La3Pd4Cu4 [Immm] was studied in WC, where its density of states within about 0.4 eV of the Fermi energy equals 0.456 states/eV per atom. Within SCAN+rVV10, Zr4NO [I41md, no. 109] (-2% uniaxial deformation along [001]) (remark: doubtful: the average over energy may be far from the value at the Fermi level itself, and can even change the other way) is found to have a density of states within about 0.4 eV of the Fermi energy of 0.465 states/eV per atom.